First-principles data

Q: What does LDA give for the trigonal GaAlAsSb (11-20) surface (space group P3m1) (film thickness 4.2 Å) (remark: doubtful: it includes the strain energy of another functional's geometry)?
A: The surface energy is 0.53 J m⁻².

Q: What does EAM (force field) give for the orthorhombic TiMo (010) surface (space group Cmmm) (film thickness 4.6 Å)?
A: The surface energy is 1.76 J m⁻².

Q: What does PBEsol give for the tetragonal Ti<sub>2</sub>ZrCN<sub>2</sub> (110) surface (space group I4mm) (film thickness 6.5 Å)?
A: The surface energy is 1.56 J m⁻².

Task: estimate the PBE result for the rhombohedral K<sub>4</sub>ZnP<sub>2</sub> (11-20) surface (space group R-3m) (film thickness 5.7 Å).
Answer: surface energy 0.24 J m⁻²

Task: estimate the PBEsol result for the δ′-Ti<sub>2</sub>N (110) surface (space group I4<sub>1</sub>/amd) (film thickness 7.3 Å).
Answer: surface energy 3.03 J m⁻²

Q: What does PBE+D3(BJ) give for the (110) surface of antifluorite K2O (space group Fm-3m) (11.2 Å film) (remark: doubtful: it includes the strain energy of another functional's geometry)?
A: The surface energy is 0.53 J m⁻².

Q: What does EAM (force field) give for the (0001) surface of W4Mo (space group R-3m) (18.2 Å film)?
A: The surface energy is 3.34 J m⁻².

Task: estimate the SevenNet-0 (machine-learned potential) result for the ThCr2Si2-type LaPd<sub>2</sub>As<sub>2</sub> (100) surface (film thickness 12.7 Å).
Answer: surface energy 0.61 J m⁻²

Q: What does PBEsol give for the rhombohedral TiNiSi<sub>4</sub> (11-20) surface (space group R-3m) (film thickness 5.5 Å)?
A: The surface energy is 1.71 J m⁻².

Q: What does PBE give for the monoclinic CuGaAsCl (010) surface (space group Cc) (film thickness 3.9 Å)?
A: The surface energy is 0.15 J m⁻².

Task: estimate the PET-OMat-S (machine-learned potential) result for the (11-20) surface of NiCu (space group P-6m2) (8.6 Å film).
Answer: surface energy 2.09 J m⁻²

As measured, Al (Fm-3m) has a mean surface energy of 0.98 J/m² (crystal-vapor).
Task: estimate the PBE+D3 result for the dhcp Al (0001) surface (space group P6<sub>3</sub>/mmc) (film thickness 4.6 Å).
Answer: surface energy 1.00 J m⁻²